First-principles data

| Formula | Functional | Hirshfeld charge of Pt in the first reactant [e] | Internuclear distance of the reacting S–H bond in the second reactant [Å] | Mayer's bond order for the reacting sulfur-hydrogen bond in the second-listed reactant | net atomic charge of S in the second reactant from Hirshfeld analysis [e] |
|---|---|---|---|---|---|
| formation of PtH(SH)Cl2(CO) from PtCl2(CO) and H2S by gas-phase oxidative addition | ωB97X-D3(BJ) | 0.41 | 1.34 | 0.99 | -0.13 |